Simulation summary

At the PBEsol level, a neutral Y-site vacancy in Ni₅YB₂ (Immm) (32-atom simulation cell, with respect to the elemental phases) shows an energy of formation of 4.84 eV.
At the SG4 level, a neutral Ca vacancy in CaRh2Ge2 (P4/nmm) (30-atom cell, from the pure elements) (remark: doubtful: it includes the strain energy of another functional's geometry) shows an energy of formation of 3.61 eV.
According to MS0, a neutral Ir-site vacancy in Ga₂Ir₂Ta₂Zr (R-3m) (28-atom simulation cell, with respect to the elemental phases) (remark: doubtful: it includes the strain energy of another functional's geometry) has an energy of formation of 4.98 eV.
According to r²SCAN+D3(BJ), neutral In on the Te site (site 2 of 2) in In₈Te₂Se₃S₃ (Pm) (32-atom simulation cell, with respect to the elemental phases) has an energy of formation of 2.37 eV.
At the BEEF-vdW level, a neutral W-site vacancy (site 2 of 2) in W₃TaS₈ (Imm2) (24-atom simulation cell, with respect to the elemental phases) (remark: doubtful: it includes the strain energy of another functional's geometry) shows an energy of formation of 4.80 eV.
At the PET-MAD-S 1.6 (machine-learned potential) level, neutral Mo on the Ta site (site 2 of 4) in MoTa₇ (P2/m) (32-atom simulation cell, Ta-rich chemical potentials) shows an energy of formation of 0.00 eV.
At the PBEsol level, a neutral Ge vacancy (site 1 of 2) in BaLaRu2Ge2 (P4mm) (24-atom cell, from the pure elements) shows an energy of formation of 3.46 eV.
At the r²SCAN+D3(BJ) level, a neutral native S interstitial in TaHfSSe₃ (P3m1) (24-atom simulation cell, with respect to the elemental phases) shows an energy of formation of 0.90 eV.
According to r2SCAN, a neutral Zn vacancy (site 3 of 7) in Au3Zn13 (Amm2) (32-atom cell, Au-rich) has an energy of formation of 0.07 eV.
At the rev-vdW-DF2 level, a neutral Ru-on-Mo antisite in MoRu4Al3 (I4/mmm) (32-atom cell, from the pure elements) (remark: doubtful: it includes the strain energy of another functional's geometry) shows an energy of formation of 1.42 eV.
At the r2SCAN level, a neutral Ti-site vacancy (site 3 of 4) in Ti₆Hf₂C₅ (Cm) (26-atom simulation cell, with respect to the elemental phases) shows an energy of formation of 6.03 eV.
According to HSE06, a neutral H interstitial in RaHN (I4mm) (24-atom cell, from the pure elements) (remark: doubtful: it includes the strain energy of another functional's geometry) has an energy of formation of 1.73 eV.
According to PBEsol, a neutral Ag-on-Sn antisite in Ag2CuSnSe4 (I-42m) (32-atom cell, from the pure elements) has an energy of formation of 1.91 eV.
At the SevenNet-0 (machine-learned potential) level, a neutral Cr-site vacancy in CrMo₃ (Pm-3n) (32-atom simulation cell, Mo-rich chemical potentials) shows an energy of formation of 1.94 eV.
According to r²SCAN+D3(BJ), a neutral Na-site vacancy in Na₂CsAs (Pmmn) (32-atom simulation cell, with respect to the elemental phases) has an energy of formation of 1.23 eV.
According to PBEsol, a neutral P-site vacancy (site 3 of 4) in In₂PAs (P3m1) (48-atom simulation cell, with respect to the elemental phases) (remark: doubtful) has an energy of formation of 2.39 eV.
According to rev-vdW-DF2, a neutral Cd-site vacancy (next to 2 S and 2 Te) in HgCdSTe (Pm) (24-atom simulation cell, with respect to the elemental phases) (remark: doubtful: it includes the strain energy of another functional's geometry) has an energy of formation of 2.11 eV.
According to PET-OMAD-S (machine-learned potential), a neutral Zr-site vacancy (7-fold site) in Sn₃AlZr₅ (P6₃/mcm) (36-atom simulation cell, with respect to the elemental phases) has an energy of formation of 2.28 eV.
According to LDA, a neutral Au-site vacancy (site 2 of 4) in Ag₄Au₇Pd (P-1) (24-atom simulation cell, with respect to the elemental phases) (remark: doubtful: it includes the strain energy of another functional's geometry) has an energy of formation of 1.78 eV.
At the PBEsol level, a neutral Se-site vacancy (site 2 of 2) in Cd₆SSe₂Te₃ (Cm) (36-atom simulation cell, with respect to the elemental phases) shows an energy of formation of 2.51 eV.
According to SevenNet-l3i5 (machine-learned potential), a neutral Pd-site vacancy in Pd₂HfP₂ (P-3m1) (30-atom simulation cell, with respect to the elemental phases) has an energy of formation of 0.85 eV.
According to mBEEF, a neutral Hf-on-Pt antisite in MgHfPtPd (F-43m) (32-atom cell, from the pure elements) (remark: doubtful: it includes the strain energy of another functional's geometry) has an energy of formation of 3.72 eV.
According to MS2, a neutral Li-site vacancy in LiNaSiH₆ (P312) (72-atom simulation cell, with respect to the elemental phases) (remark: doubtful: it includes the strain energy of another functional's geometry) has an energy of formation of 3.83 eV.
At the r²SCAN+SOC level, a neutral Ga vacancy in VMnGa (I4mm) (27-atom cell, from the pure elements) shows an energy of formation of 2.30 eV.